Computed values

formula; space group; case; theory; remark; result
PbZnTe2; Cm; -; rVV10; -; highest Γ-point phonon frequency of the simulation cell 192.1 cm⁻¹
ordered BaS0.2Se0.8; No. 71; uniaxial ε_[010] = +2.4%, ε⊥ = 0; r²SCAN+D3(BJ)+SOC; -; calculated band gap Eg 2.30 eV
MgHg5Se4Te2; P31m; -; DFT-PBEsol; -; "elastic stiffness coefficient c44 11.31 GPa; polycrystalline Poisson's ratio ν (Hill average) 0.370; polycrystalline longitudinal sound velocity 2.949 km s⁻¹; transverse elastic wave velocity in the polycrystal 1.339 km s⁻¹; θD from elastic constants 144.2 K"
anti-ReO3-type Na3N; -; -; DFT (LDA); without LO-TO splitting; highest-frequency Γ mode without LO–TO splitting 408 cm⁻¹
RuSi; P21/c; -; DFT (r2SCAN); -; intrinsic resistivity at 300 K 47.8 uOhm cm
SrCuRuGe2; No. 119; -; DFT-PBEsol; -; B0 83 GPa
orthorhombic NiGe; -; ε_biax = -3% in the (001) plane; DFT-PBEsol; doubtful; strain energy per atom 16.92 meV per atom
InTiGa2; P4/mmm; -; MS-B86bl; -; E_form -0.23 eV per atom
ordered Nb2In0.5Ga0.5; No. 12; -; DFT-PBEsol; -; lowest optical-branch frequency at the BZ center (negative for an imaginary mode) 91.49 cm⁻¹
MoGeO2; No. 166; -1% uniaxial strain parallel to [11-20]; DFT-PBEsol; -; V/N 11.6 Å³/atom
AgInSb; No. 69; -; SG4; -; E_form 0.02 eV per atom
ordered In0.25Ga0.25Al0.5N; No. 121; ε_biax = -2.4% in the (001) plane; GW (G₀W₀@r²SCAN); -; calculated band gap Eg 3.39 eV
RhCu2; No. 164; -; hybrid DFT (HSE06); -; lowest optical-branch frequency at the BZ center (negative for an imaginary mode) 96.67 cm⁻¹
CuO; No. 131; ε_biax = +1.5% in the (100) plane; vdW-DF-cx; -; lowest optical-branch frequency at the BZ center (negative for an imaginary mode) 149.7 cm⁻¹
Zr3VC4; No. 65; -; DFT (r2SCAN); -; E_form -0.83 eV per atom
Cu7Co; No. 225; -; DFT-PBEsol; not the ground state; net magnetic moment μ 0.12 μB/atom
Ba4BiAsO8; No. 65; +0.75% uniaxial strain parallel to [100]; HISS+SOC; -; "calculated min. direct gap 3.515 eV; strain energy per atom 0.405 meV per atom; applied uniaxial stress (σ > 0 for tension) 1.038 GPa"
Co2PbGe2; P-3m1; -; DFT (r2SCAN); -; E_form 0.30 eV per atom
SrCaCdAsSb; No. 36; -; DFT (r2SCAN); -; average electron effective mass 0.15 m₀
ReNi5; No. 189; -; DFT (LDA); -; V/N 10.7 Å³/atom
Ta2ZnGa3; R-3m; -; DFT-PBEsol; -; "elastic stiffness coefficient c33 315.9 GPa; elastic stiffness coefficient c44 95.82 GPa; intraband plasma frequency ωp (isotropic average) 4.242 eV; in-plane Drude plasma frequency 4.301 eV; free-carrier plasma energy in the c direction 4.121 eV; mean ρ0 × λ over crystal directions 20.01 10⁻¹⁶ Ω m²"
Ba2Ga2TaNbO10; P-1; -; PET-OMAD-S (machine-learned potential); -; V/N 14.3 Å³/atom
Sn2TaSe4Te2; No. 12; ε_biax = -0.5% in the (001) plane; r²SCAN+D3(BJ); -; near-Fermi-level density of states (DOS, window half-width ≈ 0.2 eV) 0.316 states/eV per atom
FrK3Cl4; No. 65; -; PET-MAD-S 1.6 (machine-learned potential); -; V/N 35.2 Å³/atom